Computed values

amorphous 2:3:1 indium-gallium-zinc oxide, O atom (bonded to 2 Ga and 1 Zn; 3.74 Å from the defect) at an O vacancy holding two H (charge +2; as one H on metal and a hydroxyl; the missing O was bonded to 1 In, 2 Ga and 1 Zn; nearest metals Ga at 1.8 Å, Ga at 2.3 Å, In at 2.4 Å, Zn at 2.8 Å and Ga at 3.4 Å); r2SCAN meta-GGA (remark: such values missed their lab check; a learned potential made the glass); oxygen-17 quadrupolar coupling C_Q 4.50 MHz; EFG asymmetry parameter η 0.43
amorphous oxide of Ga and Zn in the atomic ratio 2:1, O atom (bonded to 3 Ga; 2.98 Å from the defect) at interstitial H (charge -1; as H on metal; nearest metals Ga at 1.6 Å, Ga at 3.3 Å, Ga at 3.4 Å, Ga at 3.5 Å and Ga at 3.5 Å); r2SCAN meta-GGA (remark: such values missed their lab check; a learned potential made the glass; usually not the lowest form at this charge); oxygen-17 quadrupolar coupling C_Q 4.98 MHz; EFG asymmetry parameter η 0.78
am-Ga₂O₃, O atom (bonded to 3 Ga; 3.89 Å from the defect) at an O vacancy holding one H (charge +1; as H on metal; the missing O was bonded to 3 Ga; nearest metals Ga at 1.8 Å, Ga at 2.1 Å, Ga at 2.4 Å, Ga at 3.2 Å and Ga at 3.5 Å); LAK on r²SCAN geometries (remark: such values missed their lab check; a learned potential made the glass); oxygen-17 quadrupolar coupling C_Q 5.15 MHz
amorphous oxide of In and Ga in the atomic ratio 2:1, O atom (bonded to 1 In and 2 Ga; to 2 In and 2 Ga without the defect; 2.98 Å from the defect) at interstitial H (charge -1; as a hydroxyl; nearest metals In at 2.8 Å, In at 2.9 Å, Ga at 2.9 Å, In at 3.0 Å and In at 3.1 Å); HSE06 on r²SCAN geometries (remark: such values missed their lab check; a learned potential made the glass; metals trap two of the electrons, and in HSE06 such forms are almost never as stable as charge +1; includes a lasting rearrangement of the glass; the sign means little, as η is near 1); oxygen-17 quadrupolar coupling C_Q -4.29 MHz
amorphous oxide of In and Zn in the atomic ratio 1:2, O atom (bonded to 2 In and 2 Zn; 3.92 Å from the defect) at interstitial H (charge +1; as a hydroxyl; nearest metals Zn at 2.2 Å, Zn at 2.5 Å, In at 2.6 Å, In at 2.6 Å and In at 2.8 Å); LAK on r²SCAN geometries (remark: such values missed their lab check; a learned potential made the glass); oxygen-17 quadrupolar coupling C_Q 1.92 MHz
am-In₂O₃, O atom (bonded to 4 In at 2.16 to 2.34 Å), pristine, quenched model 7; r²SCAN with semicore states (remark: such values missed their lab check; a learned potential made the glass); oxygen-17 quadrupolar coupling C_Q 3.72 MHz
amorphous oxide of In and Zn in the atomic ratio 5:1, O atom (bonded to 4 In at 2.08 to 2.58 Å), pristine, quenched model 7; r²SCAN with semicore states (remark: such values missed their lab check; a learned potential made the glass); oxygen-17 quadrupolar coupling C_Q 4.48 MHz
amorphous 5:1:6 indium-gallium-zinc oxide, O atom (bonded to 1 In, 1 Ga and 1 Zn; 3.14 Å from the defect) at an O vacancy (charge +2; the missing O was bonded to 2 In and 1 Ga; nearest metals Ga at 1.8 Å, In at 2.4 Å, In at 2.6 Å, Zn at 3.2 Å and In at 3.5 Å); r2SCAN meta-GGA (remark: such values missed their lab check; a learned potential made the glass); oxygen-17 quadrupolar coupling C_Q 4.47 MHz; EFG asymmetry parameter η 0.59
amorphous 1:4:1 indium-gallium-zinc oxide, O atom (bonded to 3 Ga; 3.74 Å from the defect) at interstitial H (charge -1; as a hydroxyl; nearest metals Ga at 2.5 Å, In at 2.7 Å, In at 2.8 Å, In at 3.2 Å and Ga at 3.2 Å); r2SCAN meta-GGA (remark: such values missed their lab check; a learned potential made the glass; metals trap two of the electrons, and in HSE06 such forms are almost never as stable as charge +1); oxygen-17 quadrupolar coupling C_Q 5.06 MHz; EFG asymmetry parameter η 0.50
amorphous In-Zn oxide (In:Zn = 1:1), O atom (bonded to 2 In and 2 Zn; 3.02 Å from the defect) at an O vacancy with one H 4.6 Å away (charge -1; as H on metal; the missing O was bonded to 3 In and 1 Zn; the metals nearest to the vacant site are In at 1.7 Å, In at 2.3 Å, In at 2.5 Å, In at 2.5 Å and Zn at 3.5 Å); HSE06 on r²SCAN geometries (remark: such values missed their lab check; a learned potential made the glass; it may ionize in a larger cell; metals trap two of the electrons, and in HSE06 such forms are almost never as stable as charge +1); oxygen-17 quadrupolar coupling C_Q 6.77 MHz
amorphous oxide of In and Zn in the atomic ratio 2:1, O atom (bonded to 3 In; 2.12 Å from the defect) at interstitial H (charge +1; as a hydroxyl; nearest metals Zn at 2.4 Å, In at 2.6 Å, In at 2.8 Å, In at 2.8 Å and In at 3.4 Å); HSE06 on r²SCAN geometries (remark: such values missed their lab check; a learned potential made the glass; includes a lasting rearrangement of the glass); oxygen-17 quadrupolar coupling C_Q 3.01 MHz
amorphous In-Ga-Zn oxide (In:Ga:Zn = 3:1:1), O atom (bonded to 3 In and 1 Zn; 3.47 Å from the defect) at interstitial H (charge +1; as a hydroxyl; nearest metals Ga at 2.4 Å, Zn at 2.4 Å, Zn at 2.7 Å, In at 3.0 Å and In at 3.2 Å); r2SCAN meta-GGA (remark: such values missed their lab check; a learned potential made the glass); oxygen-17 quadrupolar coupling C_Q -2.22 MHz; EFG asymmetry parameter η 0.24